Computed values

Formula; Case; Functional; Remark; X-ray absorption cross section at the single peak of the oxygen K edge [Mb]
low-density a-InGaZnO4 (ρ = 4.75 g/cm³); O atom (neighbours Ga at 1.83 Å (which has 4 O), Ga at 1.84 Å (4 O), Zn at 2.03 Å (4 O)), defect-free, quenched sample 2, 1 eV broadening, energy scale calibrated to ZnO's measured peak; r2SCAN with half a core hole; "not checked against measurements; a learned potential made the glass"; 1.29